DFT results

PtCu (P-6m2), (11-20) surface, 6.8 Å film; PW91; density of states within about 0.2 eV of the Fermi energy 0.638 states/eV per atom